{"compound": "lanthanum cobaltate", "space_group": "P-1", "method": "r²SCAN", "electron band mass [m₀]": 4.04}
{"compound": "Sr(OH)2·H2O", "space_group": "Cm", "method": "r²SCAN+rVV10", "electron band mass [m₀]": 0.48}
{"compound": "IrAsTe", "space_group": "P213", "method": "r²SCAN+rVV10", "electron band mass [m₀]": 0.89}
{"compound": "Tl2CdSnTe4", "space_group": "I-42m", "method": "r²SCAN+rVV10", "electron band mass [m₀]": 0.21}
{"compound": "Ac2NiMnO6", "space_group": "Fm-3m", "method": "r²SCAN+U", "electron band mass [m₀]": 0.73}
{"compound": "K2LaBiTe4", "space_group": "P2/m", "method": "r²SCAN", "electron band mass [m₀]": 0.31}
{"compound": "RbCr5Te6Se2", "space_group": "C2/m", "method": "r²SCAN", "electron band mass [m₀]": 1.69}
{"compound": "LiMnP", "space_group": "Fddd", "method": "r²SCAN+rVV10", "electron band mass [m₀]": 0.96}
{"compound": "chalcopyrite copper aluminium disulphide", "space_group": "I-42d", "observed": "electron mass 0.12 m_e (single crystal, exciton reflectivity analysis)", "method": "r²SCAN", "electron band mass [m₀]": 0.40}
{"compound": "Rb2HgTe2", "space_group": "Ibam", "method": "r²SCAN+rVV10", "electron band mass [m₀]": 1.04}
{"compound": "ordered Zr0.5Ti0.5S2", "space_group": "P2/m", "method": "r²SCAN", "electron band mass [m₀]": 0.67}
{"compound": "Mg4Se3", "space_group": "P-43m", "method": "r²SCAN", "electron band mass [m₀]": 0.23}
{"compound": "germanium(IV) oxide", "space_group": "I-4m2", "method": "r²SCAN", "electron band mass [m₀]": 0.52}
{"compound": "divanadium pentoxide", "space_group": "C2/m", "method": "r²SCAN+rVV10", "electron band mass [m₀]": 3.96}
{"compound": "KBiTe2", "space_group": "R-3m", "method": "r²SCAN", "electron band mass [m₀]": 0.19}
{"compound": "Ba2AcBiO6", "space_group": "I4/m", "method": "r²SCAN", "electron band mass [m₀]": 0.50}